PET-OMat-S (machine-learned potential) gives NbTaHf (P3m1) an enthalpy of formation of 0.05 eV per atom.
HSE06@PBE gives ordered Ga0.25Al0.75Sb (Pm) a calculated minimum direct band gap of 1.125 eV.
HSE06 hybrid DFT predicts that Sn4Si3C (P3m1) (+0.75% biaxial strain in the (0001) plane) has a volume of 24.5 Å3/atom.
HSE06 hybrid DFT gives NbW2VSi4 (Pmm2) a DOS within ~0.2 eV of E_F of 0.387 states/eV per atom.